DFT results

crystal; symmetry; theory; remark; energy of mixing from Sn2Ge3Se2Te3 and Sn2Ge3Se2S3 in the Cm structure [meV/atom]
monoclinic Sn2Ge3Se2Te2S; Cm; r2SCAN meta-GGA; doubtful: the cell and its end members may not have kept one structure; 21.43